DFT results

When NbBiO5 in No. 85 is calculated with GGA-PBEsol (remark: without LO-TO splitting), the top optical phonon is 767 cm-1.
When Zr6C5 in No. 12 is calculated with GGA-PBEsol (remark: without LO-TO splitting), the top optical phonon is 639 cm-1.
When BaBi2Al2O7 in No. 155 (biaxially strained by -0.75% in the (0001) plane) is calculated with HSE (remark: without LO-TO splitting), the top optical phonon is 933 cm-1.
We ran MACE-MPA-0 (machine-learned potential) on MoCuAl4 in No. 123 (remark: doubtful: it relaxed to a cell whose proportions differ from the given one's by over 8%; without LO-TO splitting) and found that its top optical phonon is 283 cm-1.
When MgAg2SiS4 in No. 121 (at 2 GPa) is calculated with LDA (remark: without LO-TO splitting), the top optical phonon is 515 cm-1.
When CoB in Pnma is calculated with MACE-MPA-0 (machine-learned potential) (remark: without LO-TO splitting), the top optical phonon is 658 cm-1.
When CdGeP2 in No. 115 is calculated with r²SCAN (remark: without LO-TO splitting), the top optical phonon is 368 cm-1.
We ran GGA-PBEsol on Hf2TaMoC4 in No. 139 (remark: without LO-TO splitting) and found that its top optical phonon is 691 cm-1.
We ran Stillinger-Weber (force field) on Cd3Zn3S2Te4 in No. 8 (+1.5% biaxial (001) strain at constant perpendicular cell length) (remark: without LO-TO splitting) and found that its top optical phonon is 388 cm-1.
When Sc4Zr2Al2ON in No. 139 (keeping the Sc4Zr2In2ON lattice) is calculated with r²SCAN (remark: without LO-TO splitting), the top optical phonon is 515 cm-1.
When ordered Cd0.75Mg0.25S0.5Se0.5 in No. 156 is calculated with r²SCAN (remark: without LO-TO splitting), the top optical phonon is 309 cm-1.
We ran WC on LiIBr2 in No. 194 (remark: without LO-TO splitting) and found that its top optical phonon is 260 cm-1.
When MgHg3ZnTe5 in R3m (+2.4% uniaxial strain along [11-20], other dimensions held) is calculated with MACE-MPA-0 (machine-learned potential) (remark: without LO-TO splitting), the top optical phonon is 242 cm-1.
We ran GGA-PBEsol on Ti4Mg3 in No. 191 (remark: without LO-TO splitting) and found that its top optical phonon is 479 cm-1.
We ran GGA-PBEsol on RbY2TlTe4 in No. 187 (remark: without LO-TO splitting) and found that its top optical phonon is 190 cm-1.
We ran r²SCAN on Ag2RuBr6 in Fm-3m (on the lattice of K2RuBr6) (remark: doubtful: the run may have ended in a false, metastable or unconverged electronic or spin state; without LO-TO splitting) and found that its top optical phonon is 233 cm-1.
We ran PET-OMAD-S+D3(BJ) (machine-learned potential) on Zn2Cd3SSe4 in Imm2 (+1.5% biaxial strain in the (001) plane) (remark: without LO-TO splitting) and found that its top optical phonon is 295 cm-1.
When KInS2 in No. 156 is calculated with PET-OMat-S (machine-learned potential) (remark: without LO-TO splitting), the top optical phonon is 274 cm-1.
When LaCu2Ga3 in No. 191 (biaxially strained by -1.6% in the (10-10) plane) is calculated with r²SCAN (remark: without LO-TO splitting), the top optical phonon is 246 cm-1.
We ran GGA-PBEsol on HfTaNb2C2 in No. 156 (remark: without LO-TO splitting) and found that its top optical phonon is 636 cm-1.
We ran r²SCAN on half-Heusler NbIrGe in F-43m (remark: without LO-TO splitting) and found that its top optical phonon is 220 cm-1.
When SOCl2 in No. 11 (at 4 GPa) is calculated with MACE-MPA-0+D3(BJ) (machine-learned potential) (remark: without LO-TO splitting), the top optical phonon is 1200 cm-1.
We ran r2SCAN+D3(BJ) on ordered Ge0.5Si0.5C in No. 187 ([11-20] axis strained by +1%, remaining dimensions unchanged) (remark: without LO-TO splitting) and found that its top optical phonon is 922 cm-1.
When TaSi2C3 in No. 156 (uniaxially strained by +1% along [0001]) is calculated with GGA-PBEsol (remark: without LO-TO splitting), the top optical phonon is 769 cm-1.